DFT results

Task: estimate the DFT-r2SCAN result for MgSnAsP [I2$_1$2$_1$2$_1$].
Answer: cell volume per atom 26.3 Å³ per atom

Q: What does DFT-HSE06 give for ZnY$_2$ [P4/mmm] (remark: doubtful: it includes the strain energy of another functional's geometry)?
A: The ΔH$_f$ is -0.25 eV atom⁻¹.

Q: What does rMS-RPBEl give for NbW$_2$CN$_2$ [Amm2] (remark: doubtful: it includes the strain energy of another functional's geometry)?
A: The ΔH$_f$ is -0.25 eV atom⁻¹.

Q: What does DFT-HSE06 give for MgCd$_2$SbClI$_2$ [Pm]?
A: The conduction-band effective mass is 0.24 m_0.